DFT results

We ran r2SCAN+rVV10 on In3Ga2Bi2 (C2/m) and found that its elastic modulus c11 is 66.7 GPa, its elastic modulus c12 is 36.9 GPa, its elastic modulus c13 is 34.4 GPa, its elastic modulus c22 is 47.8 GPa, its elastic modulus c23 is 31.6 GPa and its elastic modulus c33 is 51.0 GPa. We ran DFT (r2SCAN) on Nd2Cu2Cd (Cmmm) and found that its elastic modulus c44 is 17.5 GPa, its elastic modulus c55 is 25.0 GPa and its elastic modulus c66 is 29.8 GPa. We ran DFT (r2SCAN) on LaMgAuAl2 (Imm2) and found that its elastic modulus c44 is 49.3 GPa, its elastic modulus c55 is 41.1 GPa and its elastic modulus c66 is 45.0 GPa. When Ba2MnTeSe2 (Pnma) is calculated with r2SCAN+rVV10, the elastic modulus c11 is 61.2 GPa, the elastic modulus c12 is 31.0 GPa, the elastic modulus c13 is 25.2 GPa, the elastic modulus c22 is 67.6 GPa, the elastic modulus c23 is 23.8 GPa and the elastic modulus c33 is 66.2 GPa. When Fe8Ni (I4/mmm) is calculated with DFT (r2SCAN), the elastic modulus c11 is 252 GPa, the elastic modulus c12 is 154 GPa, the elastic modulus c13 is 154 GPa, the elastic modulus c33 is 242 GPa, the elastic modulus c44 is 115 GPa and the elastic modulus c66 is 127 GPa. We ran r2SCAN+rVV10 on SrCaAs2 (P-62m) and found that its elastic modulus c11 is 87.0 GPa, its elastic modulus c12 is 36.3 GPa, its elastic modulus c13 is 22.8 GPa, its elastic modulus c33 is 89.0 GPa and its elastic modulus c44 is 26.5 GPa. We ran DFT (r2SCAN) on Bi2InS4F (C2/m) (remark: elastically unstable) and found that its elastic modulus c44 is -9.2 GPa, its elastic modulus c55 is 19.7 GPa, its elastic modulus c66 is 14.3 GPa, its elastic modulus c15 is 21.3 GPa, its elastic modulus c25 is 1.3 GPa and its elastic modulus c35 is 13.5 GPa. When Hf3Mn2Si4 (C2/m) is calculated with DFT (r2SCAN), the elastic modulus c46 is 6.8 GPa. When NiScF6 (R-3) is calculated with r2SCAN+U, the elastic modulus c11 is 60.2 GPa, the elastic modulus c12 is -22.5 GPa, the elastic modulus c13 is 23.5 GPa, the elastic modulus c33 is 94.8 GPa, the elastic modulus c44 is 54.1 GPa and the elastic modulus c14 is -26.4 GPa. We ran DFT (r2SCAN) on ErNiC2 (Amm2) and found that its elastic modulus c11 is 234 GPa, its elastic modulus c12 is 68.2 GPa, its elastic modulus c13 is 83.1 GPa, its elastic modulus c22 is 423 GPa, its elastic modulus c23 is 176 GPa and its elastic modulus c33 is 359 GPa. When Tl5I2Br3 (C2/m) is calculated with r2SCAN+rVV10, the elastic modulus c11 is 28.2 GPa, the elastic modulus c12 is 19.9 GPa, the elastic modulus c13 is 10.3 GPa, the elastic modulus c22 is 22.6 GPa, the elastic modulus c23 is 11.1 GPa and the elastic modulus c33 is 29.9 GPa. We ran DFT (r2SCAN) on Ba5LaPt4 (C2/m) and found that its elastic modulus c11 is 52.7 GPa, its elastic modulus c12 is 15.3 GPa, its elastic modulus c13 is 12.6 GPa, its elastic modulus c22 is 50.3 GPa, its elastic modulus c23 is 20.5 GPa and its elastic modulus c33 is 35.1 GPa. When Zn3WN4 (Pmn21) is calculated with DFT (r2SCAN), the elastic modulus c44 is 59.4 GPa, the elastic modulus c55 is 61.6 GPa and the elastic modulus c66 is 64.0 GPa. When Rh3InSnSe2 (R-3m) is calculated with DFT (r2SCAN), the elastic modulus c11 is 188 GPa, the elastic modulus c12 is 74.1 GPa, the elastic modulus c13 is 69.4 GPa, the elastic modulus c33 is 192 GPa, the elastic modulus c44 is 51.9 GPa and the elastic modulus c14 is -12.5 GPa. When C19H24N4O2 (P1) is calculated with r2SCAN+rVV10, the elastic modulus c44 is 6.0 GPa, the elastic modulus c55 is 7.8 GPa, the elastic modulus c66 is 3.4 GPa, the elastic modulus c14 is -2.0 GPa, the elastic modulus c15 is -0.6 GPa and the elastic modulus c16 is 0.6 GPa. When BaYAgO3 (P2_1/m) is calculated with DFT (r2SCAN), the elastic modulus c44 is 11.8 GPa, the elastic modulus c55 is 11.9 GPa, the elastic modulus c66 is 28.5 GPa, the elastic modulus c15 is 7.8 GPa, the elastic modulus c25 is 1.0 GPa and the elastic modulus c35 is -2.6 GPa. When Co6NiP4 (P-6m2) is calculated with DFT (r2SCAN), the elastic modulus c11 is 379 GPa, the elastic modulus c12 is 174 GPa, the elastic modulus c13 is 169 GPa, the elastic modulus c33 is 317 GPa and the elastic modulus c44 is 96.7 GPa. When V3W3Al2 (R32) is calculated with DFT (r2SCAN), the elastic modulus c11 is 340 GPa, the elastic modulus c12 is 141 GPa, the elastic modulus c13 is 160 GPa, the elastic modulus c33 is 348 GPa, the elastic modulus c44 is 106 GPa and the elastic modulus c14 is 31.6 GPa. We ran DFT (r2SCAN) on HfZr3Rh2 (P4mm) and found that its elastic modulus c11 is 216 GPa, its elastic modulus c12 is 122 GPa, its elastic modulus c13 is 110 GPa, its elastic modulus c33 is 191 GPa, its elastic modulus c44 is 65.4 GPa and its elastic modulus c66 is 58.0 GPa. We ran DFT (r2SCAN) on BaLaAg2 (Pmn21) and found that its elastic modulus c44 is 11.9 GPa, its elastic modulus c55 is 13.8 GPa and its elastic modulus c66 is 13.9 GPa. We ran DFT (r2SCAN) on Cu2TiSb (P4/mmm) and found that its elastic modulus c11 is 212 GPa, its elastic modulus c12 is 108 GPa, its elastic modulus c13 is 84.4 GPa, its elastic modulus c33 is 189 GPa, its elastic modulus c44 is 64.8 GPa and its elastic modulus c66 is 78.5 GPa. When Y6PdBr10 (P-1) is calculated with r2SCAN+rVV10, the elastic modulus c44 is 14.0 GPa, the elastic modulus c55 is 12.8 GPa, the elastic modulus c66 is 13.5 GPa, the elastic modulus c14 is 0.7 GPa, the elastic modulus c15 is 0.5 GPa and the elastic modulus c16 is -0.6 GPa. We ran DFT (r2SCAN) on SrCaRh2Si2 (P4mm) and found that its elastic modulus c11 is 158 GPa, its elastic modulus c12 is 58.8 GPa, its elastic modulus c13 is 24.9 GPa, its elastic modulus c33 is 24.4 GPa, its elastic modulus c44 is 33.1 GPa and its elastic modulus c66 is 86.7 GPa. When La2Bi7O14 (P1) is calculated with r2SCAN+rVV10, the elastic modulus c11 is 101 GPa, the elastic modulus c12 is 41.0 GPa, the elastic modulus c13 is 18.2 GPa, the elastic modulus c22 is 113 GPa, the elastic modulus c23 is 14.9 GPa and the elastic modulus c33 is 55.4 GPa. When CH6MnN10 (P21/c) is calculated with r2SCAN+rVV10, the elastic modulus c44 is 12.9 GPa, the elastic modulus c55 is 10.2 GPa, the elastic modulus c66 is 10.7 GPa, the elastic modulus c15 is -4.5 GPa, the elastic modulus c25 is 1.3 GPa and the elastic modulus c35 is 2.2 GPa. We ran DFT (r2SCAN) on Gd2O3 (Ia-3) and found that its elastic modulus c11 is 206 GPa, its elastic modulus c12 is 109 GPa and its elastic modulus c44 is 66.7 GPa. When BeBrCl (Ima2) is calculated with r2SCAN+rVV10, the elastic modulus c44 is 8.8 GPa, the elastic modulus c55 is 7.6 GPa and the elastic modulus c66 is 6.0 GPa. When La11V12O36 (P1) is calculated with r2SCAN+U, the elastic modulus c44 is 87.3 GPa, the elastic modulus c55 is 77.0 GPa, the elastic modulus c66 is 83.8 GPa, the elastic modulus c14 is -8.4 GPa, the elastic modulus c15 is -9.9 GPa and the elastic modulus c16 is 0.7 GPa. We ran r2SCAN+rVV10 on C2H10Li2N2O8S2 (C2/c) and found that its elastic modulus c11 is 45.1 GPa, its elastic modulus c12 is 23.0 GPa, its elastic modulus c13 is 27.6 GPa, its elastic modulus c22 is 63.9 GPa, its elastic modulus c23 is 24.6 GPa and its elastic modulus c33 is 72.3 GPa. We ran r2SCAN+U on Co3MnO8 (P6_3mc) and found that its elastic modulus c11 is 313 GPa, its elastic modulus c12 is 106 GPa, its elastic modulus c13 is 98.3 GPa, its elastic modulus c33 is 228 GPa and its elastic modulus c44 is 83.7 GPa. We ran DFT (r2SCAN) on Mg3Ta2O8 (Cmce) and found that its elastic modulus c11 is 199 GPa, its elastic modulus c12 is 52.4 GPa, its elastic modulus c13 is 78.5 GPa, its elastic modulus c22 is 208 GPa, its elastic modulus c23 is 77.3 GPa and its elastic modulus c33 is 185 GPa. We ran r2SCAN+rVV10 on InCrTe4 (C2/m) and found that its elastic modulus c11 is 69.1 GPa, its elastic modulus c12 is 29.9 GPa, its elastic modulus c13 is 37.0 GPa, its elastic modulus c22 is 70.7 GPa, its elastic modulus c23 is 44.6 GPa and its elastic modulus c33 is 67.6 GPa.